Ba$_{2}$MgBi$_{2}$ in Cmc2$_{1}$, barium vacancy, site 4a at 0 0.03 0, in the growth that favours it most by r²SCAN+rVV10 with HSE06 band edges (remark: further charges may be stable) → formation energy with Fermi level in mid gap 1.68 eV
(210)-oriented ordered Zr$_{0.75}$Ti$_{0.25}$N surface in Pm-3m, top layer ZrTiN$_{2}$, then Zr$_{2}$N$_{2}$ and, on the other side, top layer Zr$_{2}$N$_{2}$, then ZrTiN$_{2}$ by r2SCAN → mean surface energy 2.19 J/m², mean tensile surface stress averaged over directions 1.6 N/m
(101)-oriented Sr$_{4}$Bi$_{2}$O surface in I4/mmm, top layer SrO, then Sr, from the bulk band edges by r²SCAN+rVV10 → ionization energy 2.26 eV
Zr$_{6}$CoGa$_{2}$ in P-62m, neutral gallium vacancy, Ga-rich by r2SCAN → unrelaxed formation energy 3.41 eV, change of net moment -3.3 μB
Ga$_{2}$AlSb$_{3}$ in I-4m2, oxygen-on-antimony substitution, site 4f at 0 0.5 0.58 by r²SCAN+rVV10 with HSE06 band edges → transition level above valence band (-2/-3) 1.07 eV, transition level below conduction band (-2/-3) 0.11 eV
Ge$_{0.633}$Sn$_{0.367}$ in Fd-3m, random-alloy phase by HSE06 → computed band gap 0.00 eV
monoclinic HfO2 in P21/c, Al on Hf's site next to La on Hf's site by PBE0 (remark: the host may rearrange around Al_Hf–La_Hf(0)) → transition level above valence band (0/-2) 2.02 eV
Ga$_{2}$Te$_{5}$ in Cmc2$_{1}$, fluorine-on-tellurium substitution, site 4a at 0 0.14 0.57 by HSE06 → transition level above valence band (+1/-1) 0.89 eV, transition level below conduction band (+1/-1) 0.35 eV
(010)-oriented YAsP$_{4}$ surface in P2$_{1}$/m, top layer a half layer of YAs, then P by r2SCAN → outer atoms move out from slab middle (As) 0.35 Å, outer atoms move out from slab middle (Y) -0.57 Å
chalcopyrite AgAlS$_{2}$, magnesium-on-aluminum substitution by r²SCAN with HSE06 band edges → unpaired electrons (charge 0) 1, unpaired electrons (charge -1) 0.00
Y$_{3}$ScO$_{6}$ in Ia-3, scandium vacancy by r²SCAN with HSE06 band edges → emission width at 300 K (electron capture at charge -2) 0.67 eV
ordered W$_{0.5}$Mo$_{0.5}$Se$_{2}$ in P-6m2, selenium antisite on the molybdenum site by r²SCAN+rVV10 with HSE06 band edges (remark: further charges may be stable) → unpaired electrons (charge 0) 0.00, unpaired electrons (charge -1) 1, unpaired electrons (charge -2) 0.00